[HSE] MgBe2BP2O8(PO4) (space group P1, triclinic): net moment = 0.0 μB/atom
[r²SCAN] Ba2FeSbO6 (space group P4/mmm, tetragonal): net moment = 0.0 μB/atom
[r2SCAN+U+rVV10] MnWBr5 (space group C2/m, monoclinic): net moment = 0.0 μB/atom
[r²SCAN] Li3EuBi2 (space group P-3m1, trigonal): net moment = 0.0 μB/atom